Calculated properties

With r2SCAN+rVV10, we obtain for the reaction O-H* + Ru(PhEt)(Et-chd) → O-Ru(PhEt)(Et-chd·H)* (Ru(PhEt)(Et-chd) = (1-ethyl-1,4-cyclohexadiene)(ethylbenzene)ruthenium) on SiOCH, modeled as methylated amorphous SiO2 with 2.8 Si-CH3 and 1.4 OH per nm² (simulation cell cross-section 1.45 nm²) (remark: not checked against measurements; one patch of a glass that a learned potential made; the slab may have a lower form) a reaction energy (from the separated reactants to the adsorbed products) of -0.64 eV.